First-principles data

| Crystal | Space group | Case | Method | Remark | Result |
|---|---|---|---|---|---|
| monoclinic HfO2 | P21/c | C on O's site next to F on O's site, in its lowest form at each charge | DD-r2SCAN | not checked against measurements | P_min (q = -1, E_F at VBM), lowest principal value of the elastic dipole tensor P_ij (P > 0 for expansion) 6.0 eV; middle eigenvalue of the elastic dipole tensor, charge state -1, E_F at the valence band maximum (positive for lattice expansion) 8.5 eV; largest eigenvalue of the defect force-dipole tensor at charge -1, with the Fermi level at the valence band edge (positive when the defect expands the lattice) 14.4 eV |
| 4H-SiC | P6_3mc | vanadium interstitial, in the lowest form on its migration path | DFT-r2SCAN | the supercell may bias an open shell's anisotropy; not checked against measurements | P_min (q = +2, E_F at VBM), lowest principal value of the elastic dipole tensor P_ij (P > 0 for expansion) 4.0 eV; middle eigenvalue of the elastic dipole tensor, charge state +2, E_F at the valence band maximum (positive for lattice expansion) 20.4 eV; largest eigenvalue of the defect force-dipole tensor at charge +2, with the Fermi level at the valence band edge (positive when the defect expands the lattice) 20.4 eV |